PBEsol ΔSCF on r²SCAN+rVV10 geometries predicts that a V atom (in C3H8O3V; bonded to 3 O, and to O of the surface) of the adsorbed product of the step O-VO(OiPr)2* + H2O → O-VO(OH)(OiPr)* + iPrOH (earlier: VO(OiPr)3 binds at O-H and loses OiPr as iPrOH) on α-cristobalite SiO2(101) slab with single (Q3) silanols at a coverage of 4.9 nm⁻² (at a coverage of 0.61/nm²) (remark: not checked against measurements; the product may have lower forms; less sure, as electrons probably drifted into a level that the hole pulls down; less sure for a transition metal in a compound) has a core-level V 2p3/2 binding-energy shift (relative to V bonded to 4 O in gaseous VO(OiPr)3) of 0.78 eV.